Computed values

| compound | case | functional | remark | result |
|---|---|---|---|---|
| EtOH adsorbed on Ge(100)-(2×1), with one SH and one H on each dimer, and every SH on the same side of the row | undissociated, 0.78 molecules/nm² | rev-vdW-DF2//r2SCAN+rVV10 | not checked against measurements | E<sub>ads</sub> (negative for stable adsorption) -0.50 eV |
| Al(C<sub>2</sub>H<sub>5</sub>)<sub>3</sub>* on Al/Ni-terminated NiAl(110) precovered with 2.1 PF<sub>3</sub>/nm² | periodic surface cell of 0.94 square nanometres | optB88-vdW//rev-vdW-DF2 | the same calculation in rev-vdW-DF2 missed its lab check on clean surfaces | adsorption energy (negative values indicate binding) -1.27 eV; change in adsorption energy relative to the clean surface (positive = weaker binding) -0.02 eV |
| HCOOH adsorbed on Ru(0001) precovered with 5.9 CH3 per nm² | 1.02 nm² cell | r2SCAN+rVV10//rev-vdW-DF2 | the same calculation in rev-vdW-DF2 missed its lab check on clean surfaces | adsorption energy (negative values indicate binding) -0.81 eV; change in adsorption energy relative to the clean surface (positive = weaker binding) 0.21 eV |
| MoOCl4 adsorbed on Mo(110) precovered with 10.7 CO per nm² | 1.12 nm² cell | optB88-vdW//rev-vdW-DF2 | the same calculation in rev-vdW-DF2 missed its lab check on clean surfaces; a pose with a barely broken bond is lower; an adsorbed state may be short-lived; it may split as it lands | adsorption energy (negative values indicate binding) -0.52 eV |
| DEZ on clean RuO<sub>2</sub>(110) | undissociated, 0.85 molecules/nm² | vdW-DF2 | the same calculation in r2SCAN+rVV10 missed its lab check; at best metastable, as a reacted form is lower in r2SCAN+rVV10 | E<sub>ads</sub> (negative for stable adsorption) -0.95 eV |
| NO adsorbed on Al/Cu-terminated θ-CuAl2(101) | - | optB88-vdW//rev-vdW-DF2 | the same calculation in rev-vdW-DF2 missed its lab check | adsorption energy (negative values indicate binding) -3.24 eV; ΔE<sub>f</sub> (vs. NH<sub>3</sub>(g), H<sub>2</sub>O(g), H<sub>2</sub>(g)) 0.85 eV |
| WF<sub>6</sub> adsorbed on AlN(10-10) carrying a single OH on every top-layer Al and a single H on every top-layer N | undissociated, 1.08 molecules/nm² | r2SCAN+rVV10 | not checked against measurements; partly dissociated, with a bond stretched by over 18%; the surface is metastable, as it has a lower form; at best metastable, as a reacted form is lower in r2SCAN+rVV10; a bond of the surface opens | E<sub>ads</sub> (negative for stable adsorption) -1.37 eV |
| SiMe3Cl adsorbed on Si(111), with one F on each top Si atom | undissociated, 0.87 molecules/nm² | r2SCAN+rVV10 | not checked against measurements; an idealized termination | E<sub>ads</sub> (negative for stable adsorption) -0.27 eV |
| O2 adsorbed on α-cristobalite SiO2(101) with 4.9 Si-H per nm² | coverage 0.61 per nm², intact | rev-vdW-DF2//r2SCAN+rVV10 | not checked against measurements; at best metastable, as a reacted form is lower in r2SCAN+rVV10 | E<sub>ads</sub> (negative for stable adsorption) -0.10 eV |
| HNMe2 adsorbed on fluorinated monoclinic ZrO2(001), with 7.5 bridging F per nm² | undissociated, 0.93 molecules/nm² | HSE06-D3//r2SCAN+rVV10 | not checked against measurements | E<sub>ads</sub> (negative for stable adsorption) -1.66 eV |
| MoCl<sub>5</sub> adsorbed on Si-terminated Mo<sub>3</sub>Si(110) precovered with 14.8 H per nm² | periodic surface cell of 1.35 square nanometres | r2SCAN+rVV10//rev-vdW-DF2 | the same calculation in rev-vdW-DF2 missed its lab check on clean surfaces; the layer rearranges into a higher form than its reference, and a lower one may exist | adsorption energy (negative values indicate binding) -3.60 eV |
| HfCp(NMe2)3 adsorbed on hydroxylated monoclinic HfO2(001), with 7.6 bridging OH per nm² | undissociated, 0.95 molecules/nm² | r2SCAN+rVV10 | not checked against measurements; partly dissociated, with a bond stretched by over 18%; at best metastable, as a reacted form is lower in r2SCAN+rVV10 | E<sub>ads</sub> (negative for stable adsorption) -1.40 eV |
| SiMe3Cl adsorbed on fluorinated MgO(111), with 13.1 bridging F per nm² | undissociated, 1.09 molecules/nm² | RPBE-D3//r2SCAN+rVV10 | not checked against measurements | E<sub>ads</sub> (negative for stable adsorption) -0.39 eV |
| N<sub>2</sub>O on O-precovered Ir(111) (9.7 O/nm²) | periodic surface cell of 1.03 square nanometres | optB88-vdW//rev-vdW-DF2 | the same calculation in rev-vdW-DF2 missed its lab check on clean surfaces; the search may have missed a lower arrangement of the layer | adsorption energy (negative values indicate binding) -0.30 eV |
| BCl<sub>3</sub> adsorbed on GaAs(110) carrying a single OH on every top-layer Ga and a single H on every top-layer As | undissociated, 0.74 molecules/nm² | rev-vdW-DF2//r2SCAN+rVV10 | not checked against measurements; the surface is metastable, as it has a lower form; at best metastable, as a reacted form is lower in r2SCAN+rVV10 | E<sub>ads</sub> (negative for stable adsorption) -1.64 eV |
| H2 adsorbed on Al-terminated RuAl(100) precovered with 22.3 O per nm² | 1.07 nm² cell | r2SCAN+rVV10//rev-vdW-DF2 | the same calculation in rev-vdW-DF2 missed its lab check on clean surfaces; the surface itself rearranges; may include a further rebuilding of the surface | adsorption energy (negative values indicate binding) -0.06 eV; change in adsorption energy relative to the clean surface (positive = weaker binding) -0.01 eV |
| Mo(CO)6 adsorbed on the fluorinated wurtzite ZnO(10-10) surface with a surface F density of 11.9 nm⁻² | molecular adsorption, coverage 0.75 nm⁻² | r2SCAN+rVV10 | not checked against measurements; the surface is metastable, as it has a lower form | E<sub>ads</sub> (negative for stable adsorption) -0.75 eV |
| acetic acid adsorbed on diamond(111), with one H on each top C atom | undissociated, 1.14 molecules/nm² | HSE06-D3//r2SCAN+rVV10 | not checked against measurements | E<sub>ads</sub> (negative for stable adsorption) -0.27 eV |
| Co(tmeda)Cl2 adsorbed on Si-terminated CoSi2(111) | tmeda: tetramethylethylenediamine | r2SCAN+rVV10//rev-vdW-DF2 | the same calculation in rev-vdW-DF2 missed its lab check; some starts fell apart, so it may be short-lived | adsorption energy (negative values indicate binding) -2.30 eV; E<sub>form</sub> (ref. Co(s), CH<sub>4</sub>(g), NH<sub>3</sub>(g), HCl(g), H<sub>2</sub>(g)) 2.71 eV |
| NO adsorbed on Al-terminated D023-ZrAl<sub>3</sub>(110) | - | optB88-vdW//rev-vdW-DF2 | the same calculation in rev-vdW-DF2 missed its lab check; some starts fell apart, so it may be short-lived | adsorption energy (negative values indicate binding) -3.31 eV; ΔE<sub>f</sub> (vs. NH<sub>3</sub>(g), H<sub>2</sub>O(g), H<sub>2</sub>(g)) 0.79 eV |
| octafluorocyclobutane adsorbed on bare hexagonal La2O3(0001) | undissociated, 0.83 molecules/nm² | ωB97M-V//r2SCAN+rVV10 | not checked against measurements | E<sub>ads</sub> (negative for stable adsorption) -0.59 eV |
| hexafluoroacetylacetone (enol) adsorbed on amorphous Al2O3 with 7.2 F per nm² | coverage 0.90 per nm², intact | RPBE-D3//r2SCAN+rVV10 | not checked against measurements; one small patch, and a learned potential made the glass; the surface is metastable, as it has a lower form | E<sub>ads</sub> (negative for stable adsorption) -1.05 eV |
| CH<sub>3</sub>N(CH<sub>3</sub>)CH<sub>2</sub>CHNCH<sub>3</sub> adsorbed on the (10-11) facet of Ni<sub>2</sub>Al<sub>3</sub> with Al as the terminating layer | - | r2SCAN+rVV10//rev-vdW-DF2 | the same calculation in rev-vdW-DF2 missed its lab check | adsorption energy (negative values indicate binding) -3.24 eV; ΔE<sub>f</sub> (vs. CH<sub>4</sub>(g), NH<sub>3</sub>(g), H<sub>2</sub>(g)) 3.53 eV |
| HCOOH_ads on platinum (111) | - | rev-vdW-DF2 | this method missed its lab check | adsorption energy (negative values indicate binding) -0.62 eV; ΔE<sub>f</sub> (vs. H<sub>2</sub>O(g), CH<sub>4</sub>(g), H<sub>2</sub>(g)) 1.35 eV |